According to r2SCAN+rVV10, Si0.5Ge0.5(100)-(2×1), with one Cl on each dimer atom, after adsorbing 13.1 O per nm² (1.23 nm² cell) (remark: a rebuilt layer, which a real surface needn't reach; from a provisional projection; one random arrangement of the alloy) has an average ICOHP between added O and its bonded Si neighbors (2 in all, at least one more than 0.6 Å above it) of -8.70 eV and an average ICOBI(O–Si) (added O bound to 2 Si, one or more of which sit over 0.6 Å above it) of 0.76.

According to r2SCAN+rVV10, a rearranged form of bare β-Si3N4(0001), after replacing 2 N by 3 O at 5.3 places per nm² (surface unit cell of 1.50 nm²) (remark: a rebuilt layer, which a real surface needn't reach; from a provisional projection; the slab may be too thin) has a mean ICOHP for O-Si pairs where the added O binds to 2 Si of -8.80 eV and an ICOBI-derived mean bond order of O–Si bonds formed by added O having 2 Si in the first coordination shell of 0.75.